Relaxed structures from a DFT study of interstitial Li at the Ga core of the 30° Shockley partial in GaAs (F-43m)

They can include metastable forms and reference structures, such as a clean host or a free molecule. Learned potentials proposed many of the starting structures, and made any amorphous part.

The defect in the perfect supercell (As288Ga288Li, charge +3), relaxed in r2SCAN:
577
Lattice="20.8284 -19.6372 0 20.8284 19.6372 0 0 0 16.0337" pbc="T T T"
As 20.829 -17.178 -0.001
Ga 23.142 -16.363 0.001
As 16.201 -13.903 -0.001
As 23.142 -13.906 0
Ga 18.514 -13.088 0.001
Ga 25.454 -13.091 0.003
As 11.572 -10.631 -0.001
As 18.514 -10.632 0
As 25.446 -10.633 0.003
Ga 13.886 -9.816 0
Ga 20.826 -9.816 0.001
Ga 27.75 -9.807 0.024
As 13.886 -7.36 0
As 20.828 -7.359 0
As 27.77 -7.355 -0.001
Ga 9.258 -6.544 0.001
Ga 16.199 -6.545 0.001
Ga 23.14 -6.541 0.001
Ga 30.082 -6.537 0.012
As 9.258 -4.087 0
As 16.2 -4.089 0
As 23.142 -4.085 0
As 30.081 -4.083 -0.001
As 37.029 -4.085 0.004
Ga 4.63 -3.27 0.001
Ga 11.572 -3.273 0.001
Ga 18.513 -3.273 0.001
Ga 25.453 -3.267 0.001
Ga 32.384 -3.247 0.024
As 4.63 -0.813 -0.001
As 11.572 -0.817 0
As 18.515 -0.817 0
As 25.456 -0.811 0
As 32.397 -0.798 0.003
As 39.343 -0.812 0
Ga 0.001 0.003 0.001
Ga 6.944 0.001 0.001
Ga 13.886 -0.004 0.002
Ga 20.828 0.001 0.001
Ga 27.768 0.007 0.002
Ga 34.715 0.01 0.004
As 6.944 2.458 0
As 13.887 2.454 0.002
As 20.83 2.458 0.001
As 27.771 2.462 0
As 34.714 2.464 0
Ga 9.258 3.27 0.002
Ga 16.201 3.267 0
Ga 23.143 3.275 0.001
Ga 30.084 3.28 0.001
Ga 37.029 3.279 0.001
As 9.258 5.73 0.003
As 16.204 5.727 -0.002
As 23.144 5.732 0
As 30.086 5.735 -0.001
Ga 18.52 6.544 0.001
Ga 25.458 6.549 0
Ga 32.4 6.551 0
As 18.517 9.002 -0.001
As 25.459 9.006 -0.001
Ga 20.833 9.822 -0.001
Ga 27.772 9.822 0
As 13.884 12.277 0
As 20.831 12.278 0.001
As 27.772 12.278 -0.001
Ga 23.146 13.095 0.001
As 23.144 15.552 0
Ga 18.519 16.369 0.002
Ga 13.947 9.779 0.108
Ga 19.671 -16.361 2.005
As 19.672 -13.905 2.004
As 26.614 -13.906 2.005
Ga 15.043 -13.087 2.005
Ga 21.984 -13.089 2.005
As 15.043 -10.632 2.004
As 21.982 -10.632 2.005
As 28.929 -10.634 2.007
Ga 10.415 -9.815 2.004
Ga 17.356 -9.816 2.005
Ga 24.292 -9.814 2.009
Ga 31.236 -9.805 2.013
As 10.415 -7.359 2.004
As 17.357 -7.36 2.004
As 24.299 -7.358 2.004
As 31.238 -7.354 2.012
Ga 12.729 -6.544 2.005
Ga 19.67 -6.544 2.005
Ga 26.61 -6.537 2.007
Ga 33.545 -6.536 2.015
As 5.787 -4.086 2.004
As 12.729 -4.088 2.004
As 19.671 -4.088 2.004
As 26.611 -4.083 2.005
As 33.559 -4.083 2.007
Ga 8.101 -3.272 2.005
Ga 15.043 -3.274 2.005
Ga 21.983 -3.27 2.005
Ga 28.922 -3.265 2.008
Ga 35.873 -3.262 2.009
As 1.159 -0.812 2.004
As 8.101 -0.815 2.004
As 15.044 -0.817 2.005
As 21.985 -0.814 2.005
As 28.927 -0.81 2.004
As 35.872 -0.809 2.005
Ga 3.473 0.002 2.005
Ga 10.415 -0.002 2.005
Ga 17.357 -0.002 2.005
Ga 24.298 0.004 2.005
Ga 31.238 0.013 2.01
Ga 38.187 0.006 2.005
As 3.473 2.459 2.004
As 10.414 2.455 2.006
As 17.359 2.456 2.004
As 24.3 2.46 2.004
As 31.241 2.466 2.005
As 38.186 2.461 2.004
Ga 5.786 3.273 2.005
Ga 12.727 3.268 2.005
Ga 19.672 3.272 2.005
Ga 26.613 3.277 2.005
Ga 33.556 3.28 2.006
As 12.727 5.729 2.006
As 19.674 5.73 2.005
As 26.615 5.734 2.004
As 33.557 5.735 2.004
Ga 8.097 6.545 2.008
Ga 15.048 6.513 2.011
Ga 21.988 6.548 2.005
Ga 28.928 6.55 2.005
As 21.987 9.005 2.003
As 28.93 9.007 2.003
Ga 17.389 9.829 2.011
Ga 24.302 9.822 2.004
As 17.358 12.281 2.006
As 24.301 12.278 2.004
Ga 19.676 13.099 2.005
Ga 26.616 13.094 2.005
As 19.674 15.553 2.005
Ga 21.989 16.369 2.005
As 15.083 8.975 2.068
As 20.83 -17.177 4.008
Ga 23.143 -16.362 4.009
As 16.2 -13.904 4.008
As 23.143 -13.905 4.008
Ga 18.514 -13.089 4.009
Ga 25.455 -13.089 4.01
As 11.572 -10.631 4.008
As 18.514 -10.632 4.008
As 25.457 -10.632 4.008
Ga 13.885 -9.816 4.009
Ga 20.826 -9.816 4.01
Ga 27.768 -9.813 4.012
As 13.886 -7.36 4.008
As 20.828 -7.36 4.008
As 27.768 -7.357 4.009
Ga 9.258 -6.544 4.009
Ga 16.199 -6.545 4.009
Ga 23.14 -6.542 4.009
Ga 30.076 -6.534 4.017
As 9.258 -4.087 4.008
As 16.2 -4.088 4.009
As 23.141 -4.085 4.009
As 30.084 -4.081 4.01
As 37.029 -4.082 4.01
Ga 4.63 -3.27 4.009
Ga 11.572 -3.273 4.009
Ga 18.513 -3.273 4.009
Ga 25.453 -3.267 4.01
Ga 32.396 -3.263 4.012
As 4.63 -0.814 4.008
As 11.572 -0.816 4.009
As 18.515 -0.817 4.008
As 25.456 -0.811 4.009
As 32.399 -0.809 4.008
As 39.344 -0.811 4.008
Ga 0.001 0.004 4.009
Ga 6.944 0.001 4.009
Ga 13.885 -0.002 4.01
Ga 20.828 0.001 4.01
Ga 27.768 0.006 4.009
Ga 34.713 0.008 4.01
As 6.944 2.458 4.008
As 13.886 2.456 4.009
As 20.83 2.458 4.009
As 27.771 2.462 4.008
As 34.714 2.463 4.008
Ga 9.257 3.272 4.01
Ga 16.202 3.264 4.012
Ga 23.143 3.275 4.009
Ga 30.083 3.281 4.01
Ga 37.028 3.278 4.009
As 9.257 5.73 4.01
As 16.207 5.721 4.016
As 23.144 5.732 4.008
As 30.085 5.736 4.008
Ga 11.569 6.545 4.012
Ga 18.519 6.544 4.011
Ga 25.458 6.549 4.009
Ga 32.399 6.551 4.009
As 11.569 9.003 4.009
As 18.526 9.002 4.016
As 25.459 9.006 4.007
Ga 13.875 9.831 4.032
Ga 20.838 9.823 4.011
Ga 27.773 9.822 4.008
As 13.887 12.283 4.01
As 20.83 12.279 4.009
As 27.772 12.279 4.008
Ga 16.202 13.101 4.012
Ga 23.145 13.096 4.009
As 23.144 15.552 4.008
Ga 18.516 16.371 4.01
Ga 19.672 -16.361 6.013
As 19.672 -13.905 6.012
As 26.614 -13.906 6.012
Ga 15.042 -13.088 6.013
Ga 21.985 -13.089 6.013
As 15.042 -10.632 6.012
As 21.986 -10.632 6.012
As 28.926 -10.633 6.013
Ga 10.415 -9.815 6.013
Ga 17.355 -9.816 6.013
Ga 24.298 -9.815 6.013
Ga 31.235 -9.812 6.013
As 10.415 -7.359 6.012
As 17.357 -7.36 6.012
As 24.298 -7.359 6.012
As 31.241 -7.356 6.013
Ga 12.729 -6.544 6.013
Ga 19.67 -6.544 6.013
Ga 26.608 -6.539 6.013
Ga 33.551 -6.533 6.014
As 5.787 -4.086 6.012
As 12.729 -4.088 6.013
As 19.671 -4.088 6.013
As 26.612 -4.083 6.013
As 33.557 -4.08 6.013
Ga 8.101 -3.272 6.013
Ga 15.042 -3.273 6.014
Ga 21.983 -3.27 6.013
Ga 28.923 -3.263 6.013
Ga 35.871 -3.263 6.014
As 1.159 -0.813 6.012
As 8.101 -0.815 6.012
As 15.043 -0.816 6.013
As 21.985 -0.814 6.013
As 28.927 -0.809 6.013
As 35.872 -0.809 6.013
Ga 3.473 0.002 6.013
Ga 10.415 -0.001 6.014
Ga 17.358 -0.005 6.014
Ga 24.297 0.004 6.013
Ga 31.24 0.008 6.013
Ga 38.186 0.006 6.013
As 3.472 2.459 6.012
As 10.415 2.457 6.013
As 17.361 2.451 6.013
As 24.299 2.461 6.013
As 31.242 2.463 6.012
As 38.186 2.461 6.012
Ga 5.785 3.273 6.013
Ga 12.728 3.27 6.014
Ga 19.673 3.271 6.014
Ga 26.613 3.277 6.013
Ga 33.556 3.279 6.013
As 12.729 5.729 6.013
As 19.675 5.729 6.014
As 26.614 5.734 6.012
As 33.557 5.734 6.012
Ga 8.097 6.547 6.013
Ga 15.041 6.542 6.015
Ga 21.989 6.547 6.014
Ga 28.928 6.552 6.013
As 15.049 9.001 6.014
As 21.993 9.005 6.013
As 28.929 9.008 6.012
Ga 17.362 9.825 6.014
Ga 24.306 9.822 6.013
As 17.359 12.28 6.013
As 24.301 12.279 6.012
Ga 19.675 13.098 6.013
Ga 26.615 13.094 6.013
As 19.673 15.553 6.013
Ga 21.988 16.368 6.013
As 20.829 -17.177 8.016
Ga 23.143 -16.362 8.017
As 16.2 -13.904 8.016
As 23.143 -13.905 8.016
Ga 18.513 -13.089 8.017
Ga 25.455 -13.089 8.016
As 11.572 -10.631 8.016
As 18.513 -10.633 8.016
As 25.456 -10.632 8.017
Ga 13.885 -9.816 8.017
Ga 20.825 -9.816 8.016
Ga 27.767 -9.813 8.015
As 13.886 -7.36 8.017
As 20.828 -7.36 8.017
As 27.768 -7.357 8.016
Ga 9.258 -6.543 8.017
Ga 16.199 -6.545 8.017
Ga 23.14 -6.542 8.017
Ga 30.076 -6.534 8.01
As 9.258 -4.087 8.017
As 16.2 -4.089 8.017
As 23.141 -4.086 8.017
As 30.083 -4.08 8.016
As 37.029 -4.082 8.016
Ga 4.63 -3.271 8.017
Ga 11.572 -3.273 8.018
Ga 18.513 -3.273 8.018
Ga 25.452 -3.267 8.017
Ga 32.396 -3.263 8.016
As 4.63 -0.814 8.016
As 11.572 -0.816 8.017
As 18.515 -0.817 8.018
As 25.456 -0.811 8.017
As 32.399 -0.808 8.017
As 39.344 -0.811 8.016
Ga 0.001 0.004 8.017
Ga 6.944 0 8.017
Ga 13.886 -0.001 8.018
Ga 20.828 0.001 8.018
Ga 27.768 0.007 8.017
Ga 34.712 0.008 8.017
As 6.943 2.458 8.016
As 13.886 2.456 8.017
As 20.83 2.458 8.018
As 27.771 2.462 8.017
As 34.714 2.463 8.016
Ga 9.257 3.272 8.017
Ga 16.202 3.264 8.016
Ga 23.143 3.275 8.018
Ga 30.083 3.281 8.016
Ga 37.028 3.278 8.017
As 9.257 5.73 8.016
As 16.206 5.721 8.011
As 23.144 5.732 8.018
As 30.085 5.736 8.016
Ga 11.569 6.545 8.016
Ga 18.519 6.544 8.018
Ga 25.458 6.549 8.018
Ga 32.399 6.551 8.017
As 11.568 9.003 8.016
As 18.525 9.002 8.011
As 25.459 9.006 8.017
Ga 13.874 9.831 7.995
Ga 20.838 9.823 8.016
Ga 27.773 9.822 8.018
As 13.887 12.283 8.016
As 20.829 12.279 8.017
As 27.772 12.279 8.016
Ga 16.201 13.101 8.016
Ga 23.145 13.095 8.018
As 23.144 15.552 8.016
Ga 18.516 16.371 8.017
Ga 19.671 -16.361 10.021
As 19.671 -13.905 10.02
As 26.613 -13.907 10.02
Ga 15.042 -13.087 10.021
Ga 21.983 -13.09 10.021
As 15.043 -10.632 10.02
As 21.981 -10.633 10.019
As 28.928 -10.634 10.019
Ga 10.415 -9.815 10.021
Ga 17.356 -9.816 10.021
Ga 24.291 -9.815 10.017
Ga 31.235 -9.805 10.013
As 10.415 -7.359 10.021
As 17.357 -7.36 10.021
As 24.299 -7.358 10.021
As 31.237 -7.354 10.014
Ga 12.729 -6.544 10.022
Ga 19.67 -6.544 10.022
Ga 26.609 -6.537 10.019
Ga 33.545 -6.536 10.013
As 5.787 -4.086 10.021
As 12.729 -4.088 10.021
As 19.671 -4.088 10.021
As 26.611 -4.083 10.021
As 33.559 -4.082 10.019
Ga 8.101 -3.272 10.022
Ga 15.043 -3.273 10.022
Ga 21.983 -3.27 10.022
Ga 28.922 -3.264 10.019
Ga 35.873 -3.262 10.019
As 1.159 -0.813 10.02
As 8.101 -0.815 10.021
As 15.044 -0.817 10.021
As 21.985 -0.814 10.021
As 28.927 -0.809 10.021
As 35.872 -0.809 10.02
Ga 3.473 0.002 10.021
Ga 10.415 -0.002 10.022
Ga 17.357 -0.002 10.023
Ga 24.298 0.004 10.022
Ga 31.238 0.014 10.017
Ga 38.187 0.006 10.021
As 3.472 2.459 10.02
As 10.414 2.456 10.02
As 17.359 2.456 10.022
As 24.3 2.46 10.021
As 31.241 2.467 10.019
As 38.186 2.461 10.02
Ga 5.786 3.273 10.021
Ga 12.727 3.268 10.023
Ga 19.672 3.272 10.022
Ga 26.613 3.278 10.021
Ga 33.556 3.281 10.021
As 12.726 5.729 10.021
As 19.674 5.73 10.022
As 26.615 5.734 10.021
As 33.557 5.735 10.02
Ga 8.096 6.545 10.019
Ga 15.047 6.514 10.017
Ga 21.988 6.548 10.022
Ga 28.928 6.551 10.021
As 15.081 8.976 9.958
As 21.987 9.005 10.022
As 28.929 9.007 10.021
Ga 17.389 9.829 10.017
Ga 24.302 9.822 10.022
As 17.357 12.282 10.02
As 24.301 12.278 10.02
Ga 19.676 13.098 10.023
Ga 26.616 13.094 10.021
As 19.673 15.553 10.02
Ga 21.989 16.368 10.021
Ga 13.947 9.778 11.92
As 20.829 -17.178 12.024
Ga 23.142 -16.363 12.025
As 16.2 -13.903 12.024
As 23.141 -13.906 12.024
Ga 18.514 -13.088 12.025
Ga 25.453 -13.092 12.023
As 11.572 -10.631 12.025
As 18.514 -10.632 12.025
As 25.445 -10.634 12.021
Ga 13.886 -9.816 12.026
Ga 20.826 -9.816 12.025
Ga 27.748 -9.807 12.002
As 13.886 -7.36 12.025
As 20.828 -7.36 12.025
As 27.769 -7.354 12.026
Ga 9.258 -6.543 12.026
Ga 16.199 -6.545 12.026
Ga 23.139 -6.541 12.025
Ga 30.08 -6.535 12.013
As 9.258 -4.087 12.025
As 16.2 -4.089 12.025
As 23.141 -4.085 12.025
As 30.08 -4.082 12.026
As 37.029 -4.085 12.022
Ga 4.63 -3.27 12.026
Ga 11.572 -3.273 12.026
Ga 18.513 -3.273 12.026
Ga 25.452 -3.266 12.025
Ga 32.384 -3.247 12.003
As 4.63 -0.813 12.025
As 11.572 -0.816 12.025
As 18.515 -0.817 12.026
As 25.456 -0.811 12.025
As 32.397 -0.797 12.021
As 39.343 -0.812 12.025
Ga 0.001 0.003 12.025
Ga 6.944 0.001 12.026
Ga 13.886 -0.004 12.026
Ga 20.828 0.001 12.026
Ga 27.768 0.007 12.025
Ga 34.715 0.011 12.023
As 6.944 2.458 12.025
As 13.887 2.454 12.025
As 20.83 2.458 12.026
As 27.771 2.462 12.025
As 34.714 2.464 12.024
Ga 9.259 3.27 12.025
Ga 16.201 3.267 12.028
Ga 23.143 3.275 12.026
Ga 30.084 3.281 12.025
Ga 37.029 3.279 12.025
As 9.258 5.731 12.022
As 16.204 5.728 12.028
As 23.144 5.732 12.025
As 30.086 5.736 12.025
Ga 11.573 6.537 12.031
Ga 18.52 6.544 12.027
Ga 25.458 6.549 12.026
Ga 32.4 6.551 12.025
As 11.573 9.008 12.028
As 18.516 9.002 12.028
As 25.458 9.006 12.025
Ga 20.833 9.822 12.028
Ga 27.772 9.822 12.026
As 13.882 12.277 12.028
As 20.831 12.278 12.024
As 27.772 12.279 12.025
Ga 16.21 13.098 12.031
Ga 23.146 13.095 12.025
As 23.144 15.552 12.025
Ga 18.519 16.369 12.025
Ga 19.673 -16.359 14.03
As 19.673 -13.903 14.029
As 26.605 -13.913 14.029
Ga 15.043 -13.087 14.03
Ga 21.985 -13.088 14.03
As 28.852 -10.658 14.029
As 15.043 -10.632 14.029
As 21.984 -10.632 14.029
Ga 31.119 -9.858 14.03
Ga 10.415 -9.815 14.03
Ga 17.356 -9.816 14.03
Ga 24.294 -9.812 14.03
As 10.415 -7.359 14.029
As 17.358 -7.36 14.029
As 24.298 -7.357 14.029
As 31.246 -7.36 14.028
Ga 12.729 -6.544 14.03
Ga 19.67 -6.544 14.03
Ga 26.608 -6.537 14.03
Ga 33.554 -6.407 14.03
As 5.787 -4.086 14.029
As 12.729 -4.088 14.029
As 19.671 -4.088 14.03
As 26.612 -4.083 14.03
As 33.556 -4.001 14.029
Ga 8.101 -3.272 14.03
Ga 15.043 -3.274 14.03
Ga 21.983 -3.27 14.031
Ga 28.922 -3.262 14.031
Ga 35.898 -3.249 14.03
As 1.158 -0.813 14.029
As 8.101 -0.815 14.029
As 15.044 -0.817 14.03
As 21.985 -0.814 14.03
As 28.926 -0.809 14.03
As 35.875 -0.799 14.029
Ga 3.472 0 14.03
Ga 10.415 -0.003 14.031
Ga 17.357 -0.003 14.031
Ga 24.297 0.004 14.031
Ga 31.237 0.011 14.03
Ga 38.191 0.011 14.03
As 3.47 2.457 14.029
As 10.414 2.455 14.03
As 17.36 2.454 14.03
As 24.3 2.46 14.03
As 31.242 2.465 14.029
As 38.188 2.464 14.029
Ga 5.783 3.268 14.03
Ga 12.729 3.26 14.031
Ga 19.673 3.271 14.031
Ga 26.613 3.278 14.03
Ga 33.556 3.28 14.03
As 12.729 5.72 14.03
As 19.674 5.729 14.03
As 26.615 5.734 14.029
As 33.557 5.735 14.029
Ga 8.092 6.517 14.03
Ga 15.039 6.533 14.031
Ga 21.988 6.547 14.03
Ga 28.928 6.551 14.03
As 15.041 9.004 14.031
As 21.989 9.004 14.03
As 28.929 9.007 14.029
Ga 17.366 9.83 14.031
Ga 24.303 9.822 14.03
Li 12.731 10.641 14.029
As 17.365 12.281 14.03
As 24.301 12.278 14.029
Ga 19.683 13.099 14.03
Ga 26.616 13.094 14.03
As 19.673 15.553 14.029
Ga 21.988 16.368 14.03
Ga 11.574 6.535 16.03
As 11.574 9.006 16.032
Ga 16.211 13.098 16.031
